Simulation summary

- CrMoPt₆ in P-6m2: r2SCAN+rVV10 calculated energy gap 0.00 eV
- anti-CdI2-type Ti2O in P-3m1: LDA DOS within ~0.4 eV of E_F 0.428 states/eV per atom
- L12 TiPt₃ in Pm-3m, substitutional Y impurity at the Ti site, 1 in 8: PET-MAD-S 1.6 (machine-learned potential) energy of substitution -0.46 eV
- MgCdS₂ in P-4m2, neutral antisite Cd on the S sublattice, 32-atom cell: RS-DDH calculated largest energy gap near the Fermi level 2.492 eV, calculated gap between the highest occupied and lowest unoccupied levels 1.169 eV
- TiAuAl in F-43m, substitutional Sc impurity at the Ti site, 1 in 8: PBEsol calculated largest energy gap near the Fermi level 0.609 eV, calculated gap between the highest occupied and lowest unoccupied levels 0.000 eV
- Al₄N₂PAs in P3m1: LDA DOS within ~0.2 eV of E_F 0.048 states/eV per atom
- rhombohedral GaF₃(10-10) surface, 4.3 Å film: PBEsol (remark: doubtful: the cells may differ in a second way, such as a distortion that only some of them made, so their differences needn't come from the stated change) electron affinity 5.25 eV
- CdSbO₂Cl(110) surface in P2₁/m, 6.6 Å film: PBEsol VBM depth below vacuum 6.49 eV
- Ti₃Mo₂Cu in P4/mmm: PBEsol DOS within ~0.4 eV of E_F 1.113 states/eV per atom
- RuPdGa₂(110) surface in Fm-3m, 10.7 Å film: LDA (remark: doubtful: it includes the strain energy of another functional's geometry) γ_surf 1.51 J m-2
- PtCoGe, (010) film, about 9 Å thick (on the ordered crystal's own axes): optB88-vdW electron work function 5.13 eV
- VAl₅ in P6₃22: MACE-MPA-0 (machine-learned potential) G_VRH 57.09 GPa, polycrystalline Young's modulus (Hill) 145.1 GPa, c11 177.1 GPa, c12 73.99 GPa, c13 61.35 GPa, c33 200.9 GPa
- AlB₂ in P6/mmm, substitutional Zn impurity at the Al site, 1 in 8: r²SCAN energy of substitution 0.77 eV
- Mg₂Zn₅Te₇ in Imm2, neutral Zn monovacancy (site 2 of 3), 28-atom cell: LDA (remark: doubtful) M_tot per cell 0.467 μB, largest on-site spin moment 0.164 μB
- CaAsP₂ in P-1: r²SCAN cell volume per atom 21.3 A^3/atom
- VPd2NiGe2 in P21/m, (100) surface, 18.6 Å film: PBEsol DOS within ~0.2 eV of E_F 0.668 states/eV per atom